DFT results

CuAlCr4S8 (I-4m2), Co replacing Cr (Co_Cr), substituted fraction x = 1/8 by DFT (LDA) -> total spin magnetic moment of the cell 21 μB, highest spin moment of any atom 3.217 μB
B6Sb5N (P31m), Si replacing B (Si_B) (site 3 of 3), substituted fraction x = 1/18 by DFT-PBE (remark: doubtful) -> total spin magnetic moment of the cell 0.181 μB, highest spin moment of any atom 0.018 μB
MoSe2 (P63/mmc), Fe replacing Mo (Fe_Mo), biaxial ε∥ = -2% on (0001), doping level 1/8 by vdW-DF2 -> total spin magnetic moment of the cell 2 μB, highest spin moment of any atom 1.882 μB
rhombohedral YScAl₂O₆ (R3), Hg substitutional on Sc, 1 in 4 by DFT (LDA) -> total spin magnetic moment of the cell 1 μB, highest spin moment of any atom 0.144 μB
Mg5ZnO6 (Amm2), neutral vacancy on the Mg sublattice (V_Mg) (site 2 of 5), calculated in a cell of 48 atoms by DFT-PBEsol (remark: doubtful: the moment doesn't fit the electron count, so bands are partly filled on this k-mesh) -> total spin magnetic moment of the cell 1.109 μB, highest spin moment of any atom 0.180 μB
MnO (R-3m), neutral interstitial Li (Li_i), calculated in a cell of 28 atoms by LDA+U (remark: doubtful) -> total spin magnetic moment of the cell 0.310 μB, highest spin moment of any atom 3.998 μB
4H-GaSe, neutral vacancy on the Ga sublattice (V_Ga) (site 3 of 4), calculated in a cell of 48 atoms by PBE+D3(BJ) (remark: doubtful) -> total spin magnetic moment of the cell 0.106 μB, highest spin moment of any atom 0.005 μB
marcasite-type RuAs2 (Pnnm), Ir replacing Ru (Ir_Ru), substituted fraction x = 1/8 by DFT-HSE06 (remark: doubtful) -> total spin magnetic moment of the cell 0.250 μB, highest spin moment of any atom 0.104 μB
Ge3Si3N8 (P-6), neutral vacancy on the N sublattice (V_N) (next to 3 Ge), calculated in a cell of 28 atoms by PBE+D3(BJ) -> total spin magnetic moment of the cell 1 μB, highest spin moment of any atom 0.176 μB
HfTiO4 (Cm), N replacing O (N_O) (next to 1 Hf and 2 Ti), dopant: N, 6.25% by DFT-PBE -> total spin magnetic moment of the cell 1 μB, highest spin moment of any atom 0.596 μB
InAlP2 (P3m1), Pb replacing In (Pb_In), dopant: Pb, 11.1% by revPBE (remark: doubtful) -> total spin magnetic moment of the cell 0.499 μB, highest spin moment of any atom 0.101 μB
In5GaAs5Sb (P3m1), neutral In vacancy (site 1 of 5), 48-atom cell by DFT-PBEsol (remark: doubtful: the moment doesn't fit the electron count, so bands are partly filled on this k-mesh) -> total spin magnetic moment of the cell 0.724 μB, highest spin moment of any atom 0.048 μB
NaLiNb2O6 (R3), Cl substituting for O (site 1 of 2), 1 in 24 by DFT-PBE -> total spin magnetic moment of the cell 1 μB, highest spin moment of any atom 0.373 μB
Zn3InGaO6 (R3m), Cd replacing In (Cd_In), substituted fraction x = 1/4 by revPBE+D3(BJ) (remark: doubtful) -> total spin magnetic moment of the cell 0.000 μB, highest spin moment of any atom 0.000 μB
chalcopyrite MgSiN2 (I-42d), neutral vacancy on the Si sublattice (V_Si), calculated in a cell of 32 atoms by DFT-PBEsol -> total spin magnetic moment of the cell 4 μB, highest spin moment of any atom 0.527 μB
CrSiTe3 (R-3), Fe replacing Cr (Fe_Cr), substituted fraction x = 1/6 by rev-vdW-DF2 -> total spin magnetic moment of the cell 16 μB, highest spin moment of any atom 3.022 μB
CsRb3H4 (Pm-3m), neutral vacancy on the H sublattice (V_H) (next to 2 Cs and 4 Rb), calculated in a cell of 32 atoms by DFT-PBE -> total spin magnetic moment of the cell 1 μB, highest spin moment of any atom 0.135 μB
beta-Sn3N4 (P63/m), C replacing N (C_N) (site 2 of 2), substituted fraction x = 1/16 by PBE+D3(BJ) -> total spin magnetic moment of the cell 1.035 μB, highest spin moment of any atom 0.652 μB
Zr2N2S (P63/mmc), neutral Zr interstitial, 40-atom cell by DFT-r2SCAN (remark: doubtful) -> total spin magnetic moment of the cell 0.161 μB, highest spin moment of any atom 0.058 μB
BiBr3, Ti replacing Bi (Ti_Bi) in a sheet, dopant: Ti, 12.5% by DFT-PBE -> total spin magnetic moment of the cell 1 μB, highest spin moment of any atom 0.771 μB
Mg4AsBr3Cl2 (P31m), Se substituting for Br, 1 in 9 by DFT-PBEsol -> total spin magnetic moment of the cell 0.998 μB, highest spin moment of any atom 0.241 μB
MoVS2Se2 (P-6m2), I replacing S (I_S), substituted fraction x = 1/8 by DFT (LDA) -> total spin magnetic moment of the cell 0.001 μB, highest spin moment of any atom 0.002 μB
Li2MgMn3O8 (R-3m), Fe replacing Mn (Fe_Mn), substituted fraction x = 1/6 by DFT-PBE -> total spin magnetic moment of the cell 17 μB, highest spin moment of any atom 2.461 μB
Mo2SeTe3 (P3m1), Fe replacing Mo (Fe_Mo) (next to 6 Te), biaxial ε∥ = -2.25% on (0001), doping level 1/8 by DFT (LDA) (remark: doubtful) -> total spin magnetic moment of the cell 2 μB
ScBi2FeO6 (R3), neutral O self-interstitial (O_i), calculated in a cell of 30 atoms by r2SCAN+rVV10 (remark: not the ground state) -> total spin magnetic moment of the cell 15 μB, highest spin moment of any atom 3.864 μB
ScTaO4 (C2/c), Ti replacing Sc (Ti_Sc), substituted fraction x = 1/4 by DFT-r2SCAN -> total spin magnetic moment of the cell 1 μB, highest spin moment of any atom 0.726 μB
GeSi2N4 (Cc), neutral vacancy on the N sublattice (V_N) (site 3 of 4), calculated in a cell of 28 atoms by DFT (LDA) (remark: doubtful: the moment doesn't fit the electron count, so bands are partly filled on this k-mesh) -> total spin magnetic moment of the cell 0.845 μB, highest spin moment of any atom 0.154 μB
SnSiO4 (C2221), N replacing O (N_O) (site 1 of 2), substituted fraction x = 1/16 by DFT-r2SCAN -> total spin magnetic moment of the cell 1 μB, highest spin moment of any atom 0.586 μB
InGa5N6 (P3m1), Hg substituting for Ga (site 1 of 5), 1 in 15 by r2SCANh (remark: doubtful) -> total spin magnetic moment of the cell 0.115 μB, highest spin moment of any atom 0.025 μB
Sr2GaTaO6 (I4/m), N replacing O (N_O) (4-fold site), substituted fraction x = 1/18 by DFT-r2SCAN -> total spin magnetic moment of the cell 1 μB, highest spin moment of any atom 0.623 μB
In2GaAlO6 (P-6m2), Pb substituting for Al, 1 in 4 by DFT-PBEsol (remark: doubtful) -> total spin magnetic moment of the cell 0.129 μB, highest spin moment of any atom 0.030 μB
ZnSiO3 (R32), Ga replacing Si (Ga_Si), substituted fraction x = 1/8 by DFT (LDA) (remark: doubtful) -> total spin magnetic moment of the cell 0.258 μB, highest spin moment of any atom 0.022 μB